Simulation summary

MoTaN in P4/nmm, No. 129, substitutional scandium impurity at the tantalum site, 1 in every 8 substituted / r²SCAN-L (remark: doubtful: it includes the strain energy of another functional's geometry) / energy of substitution -1.72 eV
B₃Si in Imma, No. 74, substitutional vanadium impurity at the silicon site (site 1 of 2), 1 in every 8 substituted / N12 (remark: doubtful: it includes the strain energy of another functional's geometry) / energy of substitution 2.94 eV
CuLa₂SbS₅ in Ima2, No. 46, substitutional phosphorus impurity at the antimony site, 1 in every 4 substituted / DFT-r2SCAN / energy of substitution 0.37 eV
AuSrBa₂ in P4/mmm, No. 123, substitutional cesium impurity at the barium site, 1 in every 16 substituted / DFT-PBEsol / energy of substitution 0.82 eV
HfNbZn2 in P4/mmm, Ti substituting for Hf, 1 in 8 / DFT-PBEsol / energy of substitution -0.07 eV
cubic Laves phase Rh₂Pu, substitutional palladium impurity at the rhodium site, 1 in every 16 substituted / DFT (LDA) / energy of substitution 0.01 eV
gamma-AlTi in P4/mmm, No. 123, substitutional cadmium impurity at the aluminum site, 1 in every 16 substituted / r²SCAN+rVV10 (remark: doubtful) / energy of substitution 1.02 eV
TiCr2 in Fd-3m, Lu substituting for Ti, 1 in 8 / r²SCAN+rVV10+SOC / energy of substitution 1.56 eV
Au6CuInSn8 in P-3m1, Bi substituting for Sn (site 2 of 4), 1 in 24 / BLYP (remark: doubtful: it includes the strain energy of another functional's geometry) / energy of substitution 0.13 eV
Cu₃PSe₄ in Pmn2₁, No. 31, substitutional tellurium impurity at the copper site (site 2 of 2), 1 in every 12 substituted / MACE-MPA-0 (machine-learned potential) / energy of substitution 1.57 eV
Rh₃La₂Ge in P6₃/mmc, No. 194, substitutional antimony impurity at the germanium site, 1 in every 6 substituted / DFT-HSE06 / energy of substitution -0.24 eV
SnZnNb₄C₂ in P6̄m2, No. 187, substitutional lithium impurity at the zinc site, 1 in every 4 substituted / DFT-HSE06 / energy of substitution 1.09 eV
2H-NbSe₂, substitutional arsenic impurity at the selenium site, 1 in every 16 substituted / rev-vdW-DF2 (remark: doubtful: it includes the strain energy of another functional's geometry) / energy of substitution 1.59 eV
Ir₆RuCr in P4/mmm, No. 123, substitutional silver impurity at the ruthenium site, 1 in every 4 substituted / DFT-PBEsol (remark: doubtful) / energy of substitution 1.03 eV
In2Al2BAs5 in R3m, Ge substituting for In (site 2 of 2), 1 in 8 / DFT-r2SCAN (remark: doubtful) / energy of substitution 1.01 eV
LiNbO3-type TiZnO₃ in R3c, No. 161, substitutional tantalum impurity at the titanium site, 1 in every 14 substituted / optB88-vdW (remark: doubtful: it includes the strain energy of another functional's geometry) / energy of substitution 1.30 eV